r2SCAN gives LaNiSb (space group P63/mmc) an E_f of -1.0 eV atom⁻¹.